DFT results

| Formula | Space group | Case | Method | Remark | Result |
|---|---|---|---|---|---|
| KYIn2I6 | R3, No. 146 | - | BEEF-vdW | - | E_form -1.29 eV/atom |
| distrontium copper trioxide | Immm, No. 71 | +2% uniaxial strain along [001] | PBEsol+DMFT | doubtful: the run may have ended in a false, metastable or unconverged electronic or spin state | largest paramagnetic-state d-shell local moment at long times 0.172 μB; quasiparticle mass renormalization 1.748 |
| SiBiSe3 | P-31m, No. 162 | - | DFT (LDA) | - | conduction-band effective mass 0.28 m₀ |
| Sr2Mg2Zn2Si3Ge | C2 | - | PET-MAD-S 1.6 (machine-learned potential) | - | lowest zone-centre optic mode frequency (negative when imaginary) 88.37 cm^-1 |